First-principles data

Q: What does DFT-r2SCAN give for Ag₂NiSi (P6₃/mmc)?
A: The formation enthalpy is 0.06 eV atom⁻¹.

Q: What does r²SCAN+SOC give for Na₄CuNCl₂ (Immm)?
A: The formation enthalpy is -1.03 eV atom⁻¹.

Q: What does DFT-r2SCAN give for BaCuO₄ (P1̄)?
A: The formation enthalpy is -1.27 eV atom⁻¹.

Q: What does DFT-PBEsol give for SnPbSeTe (P6₃mc) (remark: doubtful: it includes the strain energy of another functional's geometry)?
A: The formation enthalpy is -0.19 eV atom⁻¹.

Task: estimate the rSCAN result for cesium tin trichloride (I4/mcm) (remark: doubtful: it includes the strain energy of another functional's geometry).
Answer: formation enthalpy -1.60 eV atom⁻¹

Q: What does DFT (LDA) give for CuCd2GaTe4 (I-4)?
A: The formation enthalpy is -0.29 eV atom⁻¹.

Q: What does DFT-HSE06 give for Mo₂Al₃ (C2/m)?
A: The formation enthalpy is -0.21 eV atom⁻¹.

Task: estimate the DFT-PBEsol result for Ba₄GeP (P4/mmm).
Answer: formation enthalpy -0.68 eV atom⁻¹

Q: What does DFT (LDA) give for TaRuNiAl (P4mm) (remark: doubtful: it includes the strain energy of another functional's geometry)?
A: The formation enthalpy is -0.44 eV atom⁻¹.

Q: What does DFT-r2SCAN give for SnPbTi2O6 (I4mm)?
A: The formation enthalpy is -2.54 eV atom⁻¹.

Q: What does DFT-PBEsol give for Al4BAs4Sb (R3m)?
A: The formation enthalpy is -0.11 eV atom⁻¹.

Task: estimate the r²SCAN+D3(BJ) result for CaMo₂O₄ (Cmcm).
Answer: formation enthalpy -2.16 eV atom⁻¹